Simulation summary

Formula	Symmetry	System	expt.	Method	Remark	γ_surf [J m⁻²]
θ-Al₂O₃ (100) surface	C2/m	11.5 Å film	Al2O3 (phase not stated): mean surface energy 0.905 J/m² (polycrystal)	MACE-MPA-0 (machine-learned potential)	-	0.6
AgCu₆ (100) surface	Immm	6.6 Å film	-	EAM (force field)	-	1.4
CaRh2GaGe	I4mm	(100) surface, 8.3 Å film	-	DFT (PBEsol)	-	1.6
CaMg₄Ag₂ (001) surface	P4₂/mnm	11.3 Å film	-	PET-OMAD-S (machine-learned potential)	-	0.8
NbWPd₂Si₂ (010) surface	P2₁/m	7.4 Å film	-	SevenNet-0 (machine-learned potential)	-	1.7
Cu₃Ge (111) surface	Pm3̄m	14.8 Å film	-	DFT (r2SCAN)	-	1.0
BaFeCoP₂ (100) surface	I4̄m2	7.4 Å film	-	DFT-LDA	doubtful: it includes the strain energy of another functional's geometry	1.8
MoAl (001) surface	Fd3̄m	4.6 Å film	-	hybrid DFT (HSE06)	doubtful: it includes the strain energy of another functional's geometry	2.6
Pd5Au	C2/m	(100) surface, 6.8 Å film	-	hybrid DFT (HSE06)	doubtful: it includes the strain energy of another functional's geometry	1.3
W₃Cr₂ (001) surface	P4/mmm	7.6 Å film	-	DFT (PBEsol)	-	4.2
CoFe (110) surface	Pm3̄m	4.0 Å film	-	HSE12s	doubtful: it includes the strain energy of another functional's geometry	2.6
K₂AgAuS₂ (010) surface	C2/m	6.3 Å film	-	DFT (r2SCAN)	-	0.2
Pd₃In (101̄0) surface	P6₃/mmc	9.8 Å film	-	rVV10	doubtful: it includes the strain energy of another functional's geometry	1.3
TiTaCu (100) surface	P4/nmm	9.5 Å film	-	WC	doubtful: it includes the strain energy of another functional's geometry	2.4
Ba₆PdAg₅ (010) surface	Cmmm	16.7 Å film	-	hybrid DFT (HSE06)	doubtful: it includes the strain energy of another functional's geometry	0.4
CoPdP (100) surface	P4/nmm	7.1 Å film	-	optB88-vdW	doubtful: it includes the strain energy of another functional's geometry	1.9
MgSeO₃ (100) surface	Pnma	8.8 Å film	-	MACE-MPA-0 (machine-learned potential)	-	0.6
RuNi (112̄0) surface	P3m1	7.9 Å film	-	DFT (PBEsol)	-	3.1
TaMo2CN2	P-6m2	(11-20) surface, 5.8 Å film	-	hybrid DFT (HSE06)	doubtful: it includes the strain energy of another functional's geometry	3.2
LaIrGe (001) surface	P2₁3	9.7 Å film	-	r2SCAN+D3(BJ)-ATM	-	1.5
Mg₂ZnN₂ (100) surface	I4/mmm	4.7 Å film	-	GAM	-	1.4
Ir2NiCu2Al5	Amm2	(010) surface, 6.3 Å film	-	hybrid DFT (HSE06)	doubtful: it includes the strain energy of another functional's geometry	1.5
ScHf₄Rh₅ (101) surface	P4/mmm	9.5 Å film	-	PET-MAD-S 1.6 (machine-learned potential)	-	2.3
Y2ZrAs3	I4/mmm	(110) surface, 5.6 Å film	-	DFT (PBEsol)	-	0.8